DFT results

Q: What does v2-sregTM give for a neutral Se vacancy (site 1 of 4) in Ta₂MoSe₄Te₂ (space group P3m1) (36-atom supercell) (remark: doubtful: the cells may differ in a second way, such as a distortion that only some of them made, so their differences needn't come from the stated change)?
A: The density of states within about 0.4 eV of the Fermi level is 0.434 states/eV per atom.

Q: What does r2SCAN+SOC give for a substitutional Y impurity at the La site (next to 4 Ag, 6 La and 4 Zn) in La₄AgZn₃ (space group P4/mmm) (site fraction 1/16)?
A: The density of states within about 0.4 eV of the Fermi level is 0.903 states/eV per atom.

Task: estimate the rev-vdW-DF2 result for InBiSb2Ga2Te9 (space group Cm) (remark: doubtful: the average over energy may be far from the value at the Fermi level itself, and can even change the other way).
Answer: density of states within about 0.4 eV of the Fermi level 0.381 states/eV per atom

Q: What does r2SCAN give for neutral antisite Sb on the In sublattice (3-fold site) in InAlNSb (space group P3m1) (32-atom supercell)?
A: The density of states within about 0.4 eV of the Fermi level is 0.154 states/eV per atom.

Q: What does r2SCAN give for a substitutional Te impurity at the Sb site in ordered AlAs₀.₅Sb₀.₅ (space group R3̄m) (site fraction 1/13)?
A: The density of states within about 0.4 eV of the Fermi level is 0.321 states/eV per atom.

Task: estimate the r2SCAN+D3(BJ) result for the neutral Pt self-interstitial in SnPt₄Se₁₀ (space group P3̄m1) (45-atom supercell) (remark: doubtful: the cells may differ in a second way, such as a distortion that only some of them made, so their differences needn't come from the stated change).
Answer: density of states within about 0.4 eV of the Fermi level 0.213 states/eV per atom

Task: estimate the HISS result for Sc₃SiC (space group Pm3̄m).
Answer: density of states within about 0.4 eV of the Fermi level 0.371 states/eV per atom

Task: estimate the r2SCAN result for a neutral He interstitial in Sc₅Al₃ (space group P4/mmm) (32-atom supercell).
Answer: density of states within about 0.4 eV of the Fermi level 0.820 states/eV per atom

Q: What does r2SCAN give for a substitutional Bi impurity at the Ti site (11-fold site) in Ti₂Sn (space group P6₃/mmc) (site fraction 1/24)?
A: The density of states within about 0.4 eV of the Fermi level is 0.839 states/eV per atom.

Q: What does PBEsol give for CoPt₃Al₄ (space group R3)?
A: The density of states within about 0.4 eV of the Fermi level is 0.537 states/eV per atom, the shear modulus (Hill average) is 70.77 GPa, the Young's modulus (Hill average) is 189.3 GPa, the highest zone-centre vibration of the computed cell is 372.5 cm⁻¹, the energy of mixing from PtAl and CoAl in the P213 structure is 25.68 meV/atom and the Poisson's ratio (Hill average) is 0.337.

Q: What does PBEsol give for a substitutional Au impurity at the Zn site in Cu₂ZnGeSTe₃ (space group Cm) (site fraction 1/4)?
A: The density of states within about 0.4 eV of the Fermi level is 0.249 states/eV per atom.

Q: What does PBEsol give for neutral antisite vanadium on the Ta sublattice in TaVAl (space group Imma) (36-atom supercell)?
A: The density of states within about 0.4 eV of the Fermi level is 0.856 states/eV per atom.

Q: What does AM05 give for a substitutional P impurity at the Si site (site 8 of 8) in Si₄CGe₃ (space group Pmm2) (with 6.25% phosphorus)?
A: The density of states within about 0.4 eV of the Fermi level is 0.134 states/eV per atom.

Q: What does r2SCAN give for Mg₃In₂Sn₃ (space group P1̄) (remark: doubtful: it relaxed to a cell whose proportions differ from the given one's by over 8%)?
A: The density of states within about 0.4 eV of the Fermi level is 0.372 states/eV per atom.

Task: estimate the PBEsol result for a neutral Zn vacancy in CaAu₆Zn₆ (space group P6/mmm) (39-atom supercell).
Answer: density of states within about 0.4 eV of the Fermi level 0.333 states/eV per atom

Q: What does LDA give for a neutral C vacancy (next to 4 Si) in SnSi₄C (space group Cm) (36-atom supercell)?
A: The density of states within about 0.4 eV of the Fermi level is 0.207 states/eV per atom.